Formula & Symmetry & Case & Theory & Remark & Result \\
\hline
Si-Ge bond oxidation in SiGe (modeled as a Si(GeH$_3$)(SiH$_3$)(OH)-GeH$_3$ cluster) by peracetic acid (PAA) in aqueous solution & - & 3 additional explicit water molecules, 1 M etchant, stepwise oxidation & LC-ωPBE-D3(BJ)/SMD//B3LYP-D4 & this method missed its lab check; the change with temperature is unreliable; ωB97M-V's barriers for Ge and SiGe are far above those from measured etch rates & log10 of the Eyring rate per bond in s⁻¹ (80 °C, 1 mol/L of etchant) -4.6 \\
the first intermediate in the aqueous cleavage of the Ge-Ge bond of Ge(OH)2-Ge on an edge of a ten-atom cage cut from germanium and capped with H, as on a (100) face (a cluster model of germanium) by OH⁻ & - & 3 further explicit waters, etchant at 1 mol/L, associative path; at this point: adduct & B3LYP-D4/C-PCM & - & Ge-Ge distance (bond to the leaving group) 2.463 Å \\
orthorhombic Sb$_2$Se$_3$ & Pnma & Li$_{i}$, chemical potentials referenced to the elemental phases & rev-vdW-DF2 with HSE06 band edges & a lower state may be missing; not checked against measurements & formation energy with Fermi level in mid gap -1.48 eV; most stable charge with Fermi level in mid gap 1 e \\
CH$_2$CHCH$_2$ adlayer on Al-terminated Ni$_2$Al$_3$(10$\bar{1}$1) & - & 1.21 nm² of surface per periodic cell & RPBE//rev-vdW-DF2 & not checked against measurements; a forced packing, past saturation & mean formation energy per adsorbate (8.3 per nm², against CH4(g) and H2(g)) 4.52 eV \\
OH-terminated α-cristobalite SiO$_2$(101) with 4.9 single Si-OH groups per nm² & - & band of the skeletal bend at C bonded to Mo and O (mixed with the skeletal bend at Mo bonded to five C and O; the 3rd highest in wavenumber of 4 such; one mode per cell) at the reacting site after the step Mo(CO)6 → Mo(CO)5* + CO, cell covering 1.6 square nanometres & r2SCAN+rVV10 & not checked against measurements; the product may have lower forms & infrared intensity (per cell, field normal to the surface) 0.5 km/mol \\
wurtzite AlN & - & Cr$_{Al}$, charge -1, spin 2, about C3v symmetry, nucleus: Al with 4 N at 1.88 to 1.90 Å, 5.36 Å from the atom with the most spin, mean of 6 alike & r2SCAN on HSE06 geometries & - & quadrupole coupling eQVzz/h of ²⁷Al 1.93 MHz; net spin on the atom (in its Voronoi cell) 0.001 electrons \\
amorphous oxide of In and Ga in the atomic ratio 3:1 & - & Ga atom (bonded to 4 O; 3.00 Å from the defect) at interstitial H (charge +1; as a hydroxyl; nearest metals Ga at 2.5 Å, In at 2.5 Å, Ga at 2.7 Å, In at 2.7 Å and Ga at 3.0 Å) & LAK on r2SCAN geometries & such values missed their lab check; a learned potential made the glass; includes a lasting rearrangement of the glass & quadrupole coupling C_Q of ⁷¹Ga 12.3 MHz \\
amorphous oxide of In and Zn in the atomic ratio 1:5 & - & Zn atom (bonded to 3 O and 1 H; to 4 O without the defect; 1.72 Å from the defect) at interstitial H (charge -1; as H on metal; nearest metals Zn at 1.7 Å, Zn at 1.7 Å, Zn at 2.1 Å, Zn at 2.6 Å and In at 3.1 Å) & r²SCAN & such values missed their lab check; a learned potential made the glass; usually not the lowest form at this charge & quadrupole coupling C_Q of ⁶⁷Zn 20.3 MHz; field-gradient asymmetry η 0.65 \\
BH$_2$F/Rh(100) adsorption system & - & - & detailed balance with unit sticking on rev-vdW-DF2 & this method missed its lab check on binding energies; some starts fell apart, so it may be short-lived & log10 of the desorption rate constant in s⁻¹ (200 °C) 12.9; log10 of the desorption rate constant in s⁻¹ (300 °C) 12.9; log10 of the desorption rate constant in s⁻¹ (400 °C) 12.8 \\
the reaction MoO* → Mo* + O* on Si-terminated Mo3Si(110) precovered with 14.8 Si per nm² & - & 1.35 nm² cell & harmonic transition-state theory on optB88-vdW//rev-vdW-DF2 & the same calculation in rev-vdW-DF2 missed its lab check on clean surfaces' barriers; the surface itself rearranges; the layer has a lower arrangement that the search missed; the barrier may be too high, as the path starts above the reactants' lowest state; the saddle has no imaginary mode on a rigid slab; a lower path, on which other bonds change too, may exist & log10 of the backward rate constant in s⁻¹ (300 °C, per site at unit coverages) -0.7 \\
loss of H⁺ and H$_2$O from the neutral complex [Zr(C$_3$H$_2$O$_4$)$_2$(H$_2$O)$_4$] to form [Zr(C$_3$H$_2$O$_4$)$_2$(OH)(H$_2$O)$_2$]⁻ in water & - & ligand, in any protonation state: malonate & LC-ωPBE-D3(BJ)/SMD//B3LYP-D4 with no outer waters and a literature proton hydration energy & the same calculation in ωB97M-V/SMD missed its lab check; the method's mean absolute error on like measurements is 4.1 log units & pKa at 25 °C -0.6 \\
non-crystalline Ga$_2$O$_3$ & - & O atom (bonded to 3 Ga; 3.32 Å from the defect) at an O vacancy (charge +2; the missing O was bonded to 3 Ga; nearest metals Ga at 1.9 Å, Ga at 2.1 Å, Ga at 2.4 Å, Ga at 3.5 Å and Ga at 3.5 Å) & HSE06 on r2SCAN geometries & such values missed their lab check; a learned potential made the glass & quadrupole coupling C_Q of ¹⁷O 5.47 MHz \\
non-crystalline InGaZnO$_4$ & - & O atom (bonded to 2 In and 1 Zn; 3.67 Å from the defect) at an O vacancy with one H 4.0 Å away (charge -1; as H on metal; the missing O was bonded to 1 In, 1 Ga and 1 Zn; the metals nearest to the vacant site are Ga at 1.4 Å, In at 1.7 Å, Zn at 2.2 Å, Zn at 3.3 Å and In at 3.5 Å) & r²SCAN & not checked against measurements; a learned potential made the glass; metals trap two of the electrons, and in HSE06 such forms are almost never as stable as charge +1; without the cell's charged background, about 0.2 eV higher per unit of positive charge; with the core hole its sign may differ & initial-state O 1s binding-energy shift (relative to its element's mean in the defect-free film) -0.45 eV; initial-state O 1s binding-energy shift (relative to the same atom without the defect) 0.08 eV \\
Ga3AlP4 & P-43m & interstitial Ti, an ordered alloy & r2SCAN with HSE06 band edges & a lower state may be missing; such peaks were too low in GaN & emission peak if radiative (electron capture at charge +2) 1.49 eV \\
antipolar o-Hf$_{0.5}$Zr$_{0.5}$O$_2$ (Pbca) with 6.25% of cation sites occupied by La and 6.25% by Ta & - & polar-phase (001) in-plane lattice, ε$_∥$ = 0%, this phase in its lowest-energy epitaxial orientation, single quasirandom Hf$_{14}$Zr$_{14}$La$_2$Ta$_2$O$_{64}$ supercell & r2SCAN+rVV10 & not checked against measurements & shortest edge of the pseudocubic cell 5.050 Å; middle edge of the pseudocubic cell 5.079 Å; longest edge of the pseudocubic cell 5.272 Å \\
single O$_2$ molecule in an interstitial position in amorphous 5:1 Ga-Zn oxide & - & next to a void, where at charge 0 it settles as molecular O$_2$ in the triplet state, both O atoms lacking bonds to metal cations & HSE06 (relaxed in HSE06) & a learned potential made the glass; not checked against measurements, and a related check on crystals missed; one site in one model & transition level below conduction band (0/-1) 0.83 eV; transition level below conduction band (-1/-2) 1.12 eV \\